FeRh2In (space group P4/mmm), -4.5% uniaxial strain along [100], other dimensions held by HSE06 -> calculated energy band gap 0.00 eV
ordered HgS0.75Te0.25 (space group P3m1) by PBEsol -> isotropic shear modulus μ (Hill approximation) 13.98 GPa, Hill Young's modulus E_H 38.57 GPa, stiffness matrix element C11 72.99 GPa, stiffness matrix element C12 46.51 GPa, stiffness matrix element C13 38.39 GPa, stiffness matrix element C33 85.70 GPa